Ca3Mg2Cu2As4 (P-3m1) / HSE06 + spin-orbit coupling / undoped a-axis Seebeck coefficient at 600 K: 158 μV/K / undoped a-axis Seebeck coefficient at 900 K: 127 μV/K / intrinsic Seebeck coefficient along the c axis at 600 K: -825 μV/K / intrinsic Seebeck coefficient along the c axis at 900 K: -663 μV/K
Cu3 S3 Se1 V1 (R3m) / r²SCAN + spin-orbit coupling (remark: The undoped crystal's own electrons and holes change the coefficient by 10 μV/K or more up to 10¹⁸ per cm³ at 900 K, and the second set's often at heavier doping and lower temperature too. Those values hang on the gap, and on giving electrons and holes the same relaxation time. r2SCAN usually makes a gap too narrow. HSE06 gives these bands a gap of 1.88 eV) / intrinsic thermopower at 600 K: 589 μV/K / intrinsic thermopower at 900 K: 477 μV/K